amorphous mixed oxide of indium, gallium and zinc in the atomic proportions 2:1:3, O atom (bonded to 4 Zn; 3.04 Å from the defect) at interstitial H (charge -1; as H on metal; nearest metals Zn at 1.7 Å, Ga at 1.8 Å, In at 2.6 Å, Ga at 3.0 Å and Zn at 3.0 Å) | r2SCAN (remark: such values missed their lab check; a learned potential made the glass; usually not the lowest form at this charge) | ¹⁷O NMR quadrupolar coupling parameter C_Q: -1.76 MHz | η (EFG): 0.77
amorphous In-Ga oxide (In:Ga = 2:1), O atom (bonded to 3 In and 1 Ga; 2.59 Å from the defect) (the lower in coupling of 2 such) at an O vacancy holding two H (charge 0; as two H on metals; the missing O was bonded to 1 In and 2 Ga; nearest metals Ga at 1.9 Å, Ga at 2.0 Å, In at 2.5 Å, In at 3.1 Å and In at 3.3 Å) | LAK on r2SCAN geometries (remark: such values missed their lab check; a learned potential made the glass) | ¹⁷O NMR quadrupolar coupling parameter C_Q: -2.99 MHz
amorphous mixed oxide of indium, gallium and zinc in the atomic proportions 1:1:4, O atom (bonded to 1 In, 1 Ga and 2 Zn; 1.63 Å from the defect) at an O vacancy (charge +2; the missing O was bonded to 1 Ga and 3 Zn; nearest metals Ga at 1.8 Å, Zn at 2.0 Å, Zn at 2.3 Å, Zn at 2.5 Å and Ga at 2.9 Å) | HSE06 on r2SCAN geometries (remark: such values missed their lab check; a learned potential made the glass) | ¹⁷O NMR quadrupolar coupling parameter C_Q: 1.88 MHz
amorphous In-Ga-Zn oxide (In:Ga:Zn = 4:1:1), O atom (bonded to 2 In, 1 Ga and 1 Zn at 1.82 to 2.30 Å), defect-free, quenched sample 6 | r2SCAN with semicore states (remark: such values missed their lab check; a learned potential made the glass) | ¹⁷O NMR quadrupolar coupling parameter C_Q: -1.86 MHz
amorphous In-Zn oxide (In:Zn = 1:3), O atom (bonded to 2 In and 2 Zn at 1.92 to 2.10 Å), defect-free, quenched sample 5 | LAK on r2SCAN geometries (remark: such values missed their lab check; a learned potential made the glass) | ¹⁷O NMR quadrupolar coupling parameter C_Q: 1.98 MHz
amorphous mixed oxide of indium, gallium and zinc in the atomic proportions 3:1:2, O atom (bonded to 2 In, 1 Ga and 1 Zn; 3.34 Å from the defect) at an O vacancy (charge 0; the missing O was bonded to 4 In; nearest metals In at 2.0 Å, In at 2.1 Å, In at 2.2 Å, In at 2.6 Å and Ga at 3.5 Å) | HSE06 on r2SCAN geometries (remark: such values missed their lab check; a learned potential made the glass; includes a lasting rearrangement of the glass) | ¹⁷O NMR quadrupolar coupling parameter C_Q: -2.68 MHz
amorphous mixed oxide of indium, gallium and zinc in the atomic proportions 1:4:1, O atom (bonded to 1 In, 1 Ga and 1 Zn at 1.91 to 2.10 Å), sample 4, generated by quenching, no defect introduced | LAK on r2SCAN geometries (remark: such values missed their lab check; a learned potential made the glass) | ¹⁷O NMR quadrupolar coupling parameter C_Q: 4.70 MHz
amorphous mixed oxide of indium, gallium and zinc in the atomic proportions 3:2:1, O atom (bonded to 1 In and 2 Ga; 2.62 Å from the defect) at an O vacancy holding two H (charge 0; as two H on metals; the missing O was bonded to 1 In, 1 Ga and 1 Zn; nearest metals Ga at 1.8 Å, Zn at 1.9 Å, In at 2.2 Å, Ga at 3.2 Å and Ga at 3.5 Å) | HSE06 on r2SCAN geometries (remark: such values missed their lab check; a learned potential made the glass) | ¹⁷O NMR quadrupolar coupling parameter C_Q: 6.15 MHz
amorphous oxide of Ga and Zn in the atomic ratio 1:1, O atom (bonded to 1 Ga and 2 Zn; 3.52 Å from the defect) at an O vacancy (charge 0; the missing O was bonded to 2 Ga and 1 Zn; nearest metals Ga at 1.4 Å, Zn at 1.9 Å, Ga at 2.0 Å, Ga at 3.3 Å and Ga at 3.4 Å) | r2SCAN (remark: such values missed their lab check; a learned potential made the glass) | ¹⁷O NMR quadrupolar coupling parameter C_Q: 5.27 MHz | η (EFG): 0.14
amorphous oxide of In and Zn in the atomic ratio 2:1, O atom (neighbours In at 2.06 Å (which has 5 O), In at 2.08 Å (5 O), In at 2.09 Å (4 O); 2.54 Å from the defect) at an O vacancy with one H 3.3 Å away (charge -1; as H on metal; the missing O was bonded to 3 In and 1 Zn; the metals nearest to the vacant site are In at 1.8 Å, In at 1.9 Å, In at 2.0 Å, In at 3.4 Å and In at 3.5 Å) | HSE06 on r2SCAN geometries (remark: such values missed their lab check; a learned potential made the glass; metals trap two of the electrons, and in HSE06 such forms are almost never as stable as charge +1) | ¹⁷O NMR quadrupolar coupling parameter C_Q: 5.59 MHz | η (EFG): 0.16
amorphous oxide of In and Ga in the atomic ratio 3:1, O atom (bonded to 4 In; 2.83 Å from the defect) at an O vacancy (charge +2; the missing O was bonded to 3 In and 1 Ga; nearest metals In at 2.2 Å, Ga at 2.2 Å, In at 2.3 Å, In at 2.5 Å and In at 3.3 Å) | LAK on r2SCAN geometries (remark: such values missed their lab check; a learned potential made the glass; the structure isn't a minimum in HSE06) | ¹⁷O NMR quadrupolar coupling parameter C_Q: 2.05 MHz
amorphous Ga-Zn oxide (Ga:Zn = 5:1), O atom (bonded to 2 Ga and 1 Zn at 1.79 to 2.09 Å), defect-free, quenched sample 6 | r2SCAN with semicore states (remark: such values missed their lab check; a learned potential made the glass) | ¹⁷O NMR quadrupolar coupling parameter C_Q: 4.89 MHz
amorphous mixed oxide of indium, gallium and zinc in the atomic proportions 1:3:6, O atom (bonded to 1 In, 1 Ga and 1 Zn; 2.91 Å from the defect) at an O vacancy holding two H (charge +2; as one H on metal and a hydroxyl; the missing O was bonded to 2 Ga and 1 Zn; nearest metals Ga at 1.8 Å, Ga at 1.9 Å, Zn at 2.6 Å, Zn at 3.2 Å and Ga at 3.4 Å) | r2SCAN (remark: such values missed their lab check; a learned potential made the glass) | ¹⁷O NMR quadrupolar coupling parameter C_Q: 4.98 MHz | η (EFG): 0.35
amorphous oxide of Ga and Zn in the atomic ratio 1:2, O atom (bonded to 1 Ga and 3 Zn; 2.77 Å from the defect) at an O vacancy holding one H (charge -1; as H on metal; the missing O was bonded to 1 Ga and 2 Zn; nearest metals Zn at 1.5 Å, Ga at 1.6 Å, Zn at 1.9 Å, Ga at 3.2 Å and Zn at 3.2 Å) | HSE06 on r2SCAN geometries (remark: such values missed their lab check; a learned potential made the glass; metals trap two of the electrons, and in HSE06 such forms are almost never as stable as charge +1) | ¹⁷O NMR quadrupolar coupling parameter C_Q: -3.80 MHz
amorphous mixed oxide of indium, gallium and zinc in the atomic proportions 5:1:3, O atom (bonded to 3 In and 1 Zn; 3.72 Å from the defect) at interstitial H (charge -1; as a hydroxyl; nearest metals Zn at 2.4 Å, Zn at 2.5 Å, In at 2.7 Å, In at 3.0 Å and Zn at 3.1 Å) | r2SCAN (remark: such values missed their lab check; a learned potential made the glass; it may ionize in a larger cell; metals trap two of the electrons, and in HSE06 such forms are almost never as stable as charge +1) | ¹⁷O NMR quadrupolar coupling parameter C_Q: 1.64 MHz | η (EFG): 0.31
amorphous In-Ga-Zn oxide (In:Ga:Zn = 2:1:2), O atom (bonded to 2 Ga and 1 Zn; 2.66 Å from the defect) at an O vacancy holding one H (charge -1; as H on metal; the missing O was bonded to 3 In and 1 Ga; nearest metals Ga at 1.8 Å, In at 2.2 Å, In at 2.4 Å, In at 2.5 Å and Ga at 3.4 Å) | r2SCAN (remark: such values missed their lab check; a learned potential made the glass; it may ionize in a larger cell; metals trap two of the electrons, and in HSE06 such forms are almost never as stable as charge +1) | ¹⁷O NMR quadrupolar coupling parameter C_Q: 4.58 MHz | η (EFG): 0.36
amorphous mixed oxide of indium, gallium and zinc in the atomic proportions 1:3:2, O atom (bonded to 3 Ga and 1 Zn at 1.90 to 2.15 Å), sample 8, generated by quenching, no defect introduced | LAK on r2SCAN geometries (remark: such values missed their lab check; a learned potential made the glass) | ¹⁷O NMR quadrupolar coupling parameter C_Q: 2.69 MHz
amorphous oxide of Ga and Zn in the atomic ratio 1:5, O atom (bonded to 4 Zn; 3.79 Å from the defect) at interstitial H (charge -1; as a hydroxyl; nearest metals Zn at 2.2 Å, Zn at 2.4 Å, Zn at 2.4 Å, Zn at 2.4 Å and Zn at 2.8 Å) | LAK on r2SCAN geometries (remark: such values missed their lab check; a learned potential made the glass; it may ionize in a larger cell; metals trap two of the electrons, and in HSE06 such forms are almost never as stable as charge +1; includes a lasting rearrangement of the glass) | ¹⁷O NMR quadrupolar coupling parameter C_Q: -1.58 MHz
amorphous In-Ga oxide (In:Ga = 1:5), O atom (bonded to 3 Ga; 2.83 Å from the defect) at an O vacancy with one H 2.9 Å away (charge -1; as H on metal; the missing O was bonded to 4 Ga; the metals nearest to the vacant site are Ga at 1.4 Å, Ga at 1.5 Å, Ga at 2.4 Å, Ga at 3.5 Å and Ga at 3.8 Å) | HSE06 on r2SCAN geometries (remark: such values missed their lab check; a learned potential made the glass; metals trap two of the electrons, and in HSE06 such forms are almost never as stable as charge +1) | ¹⁷O NMR quadrupolar coupling parameter C_Q: 5.68 MHz
amorphous oxide of In and Zn in the atomic ratio 5:1, O atom (bonded to 4 In; 2.99 Å from the defect) at an O vacancy holding one H (charge -1; as H on metal; the missing O was bonded to 4 In; nearest metals In at 1.9 Å, In at 2.0 Å, In at 2.3 Å, In at 2.9 Å and Zn at 3.7 Å) | r2SCAN (remark: such values missed their lab check; a learned potential made the glass; it may ionize in a larger cell; metals trap two of the electrons, and in HSE06 such forms are almost never as stable as charge +1) | ¹⁷O NMR quadrupolar coupling parameter C_Q: -2.18 MHz | η (EFG): 0.24
amorphous mixed oxide of indium, gallium and zinc in the atomic proportions 2:1:1, O atom (neighbours Ga at 1.85 Å (which has 3 O), Zn at 1.93 Å (5 O), In at 2.07 Å (5 O); 2.33 Å from the defect) at an O vacancy (charge 0; the missing O was bonded to 1 In and 2 Ga; nearest metals Ga at 1.1 Å, Ga at 1.7 Å, In at 2.6 Å, In at 3.0 Å and Zn at 3.3 Å) | HSE06 on r2SCAN geometries (remark: such values missed their lab check; a learned potential made the glass; the sign means little, as η is near 1) | ¹⁷O NMR quadrupolar coupling parameter C_Q: -2.33 MHz | η (EFG): 0.95
amorphous mixed oxide of indium, gallium and zinc in the atomic proportions 4:2:3, O atom (bonded to 3 In and 1 Zn; 2.89 Å from the defect) at an O vacancy holding one H (charge -1; as H on metal; the missing O was bonded to 1 In, 1 Ga and 2 Zn; nearest metals Zn at 1.6 Å, Ga at 1.7 Å, Zn at 2.0 Å, In at 2.6 Å and Zn at 3.2 Å) | HSE06 on r2SCAN geometries (remark: such values missed their lab check; a learned potential made the glass; it may ionize in a larger cell; metals trap two of the electrons, and in HSE06 such forms are almost never as stable as charge +1; the sign means little, as η is near 1) | ¹⁷O NMR quadrupolar coupling parameter C_Q: -2.17 MHz
amorphous mixed oxide of indium, gallium and zinc in the atomic proportions 1:2:1, O atom (bonded to 2 Ga; to 2 Ga and 1 Zn without the defect; 2.73 Å from the defect) at an O vacancy (charge +2; the missing O was bonded to 1 In, 1 Ga and 1 Zn; nearest metals In at 2.1 Å, Zn at 2.3 Å, Ga at 2.6 Å, Ga at 3.7 Å and Ga at 3.9 Å) | HSE06 on r2SCAN geometries (remark: such values missed their lab check; a learned potential made the glass) | ¹⁷O NMR quadrupolar coupling parameter C_Q: -6.98 MHz
amorphous mixed oxide of indium, gallium and zinc in the atomic proportions 5:1:6, O atom (bonded to 1 In and 3 Zn; 3.04 Å from the defect) at an O vacancy (charge +2; the missing O was bonded to 4 Zn; nearest metals Zn at 2.5 Å, Zn at 2.6 Å, Zn at 2.6 Å, Zn at 2.9 Å and Zn at 3.0 Å) | LAK on r2SCAN geometries (remark: such values missed their lab check; a learned potential made the glass) | ¹⁷O NMR quadrupolar coupling parameter C_Q: -2.02 MHz